DFT results

1. Sc₃IrO₇ (C222₁), neutral Sc interstitial (Scᵢ), 44-site supercell, all Δμ = 0 relative to the elemental phases: DFT (PBEsol) (remark: not the ground state) formation enthalpy -5.68 eV
2. NaSi3Ge3 (Cmc21): HSE03 (remark: doubtful: the cell and its end members may not have kept one structure) excess enthalpy over a mechanical mixture of Cmcm NaSi₆ and Cmcm NaGe₆ 22.64 meV per atom
3. Y₄CoCu₃ (Pmm2), Ni-on-Co substitution (Ni_{Co}), site fraction 1/4: HSE06 hybrid DFT energy of substitution -1.38 eV
4. Co₇Pt (Fm3̄m): PET-OMat-S (machine-learned potential) B0 173 GPa